PET-OMAD-S (machine-learned potential) run on GaAl4N2P3 (I-4m2), +1% uniaxial strain along [001] finished: energy difference ΔE with respect to the unstrained lattice = 0.346 meV atom⁻¹, σ_uniaxial (tensile > 0) = 0.734 GPa
MACE-MPA-0 (machine-learned potential) run on Mn₄Co₈SnPb₃ (Pm3̄m, No. 221), uniaxially strained by -1.6% along [001] finished: energy difference ΔE with respect to the unstrained lattice = 1.207 meV atom⁻¹, σ_uniaxial (tensile > 0) = -1.735 GPa
DFT-r2SCAN run on Lu₃ScSb₄ (Pm3̄m, No. 221), uniaxially strained by +3% along [111] (remark: doubtful) finished: energy difference ΔE with respect to the unstrained lattice = 3.683 meV atom⁻¹
SevenNet-0 (machine-learned potential) run on Sr₃Zn₂Sn₂ (Immm, No. 71), (001) biaxial strain, ε = +3% finished: energy difference ΔE with respect to the unstrained lattice = 9.433 meV atom⁻¹, average in-plane normal stress (+ tensile, − compressive) = 1.617 GPa
MACE-MPA-0 (machine-learned potential) run on ZrTi₂MoZn₂ (Cmmm, No. 65), uniaxially strained by +3% along [001] finished: energy difference ΔE with respect to the unstrained lattice = 5.452 meV atom⁻¹, σ_uniaxial (tensile > 0) = 3.497 GPa
PET-MAD-S 1.6 (machine-learned potential) run on K₂Li₂SrP₂ (R3̄m, No. 166), (0001) biaxial strain, ε∥ = -3%, ε⊥ = 0 finished: energy difference ΔE with respect to the unstrained lattice = 11.39 meV atom⁻¹, average in-plane normal stress (+ tensile, − compressive) = -1.998 GPa
MACE-MPA-0 (machine-learned potential) run on FeCu2 (P21/m), +3% shear strain between [100] and [010] (remark: not the ground state) finished: energy difference ΔE with respect to the unstrained lattice = 3.007 meV atom⁻¹, shear stress τ = 2.667 GPa
r2SCAN+D3(BJ) run on IF₅ (Cmc2₁, No. 36), (001) biaxial strain, ε∥ = +3%, ε⊥ = 0 finished: energy difference ΔE with respect to the unstrained lattice = 0.092 meV atom⁻¹, average in-plane normal stress (+ tensile, − compressive) = 0.742 GPa